Calculated properties

Within PBEsol on HSE06 geometries, the (Si(Ga)–N(i)) defect complex in gallium mononitride (charge +1, spin 1/2, about Cs symmetry) is found to have a net spin on all the Ga atoms of 0.04 electrons, a net spin on all the N atoms of 0.93 electrons and a net spin on all the Si atoms of 0.03 electrons.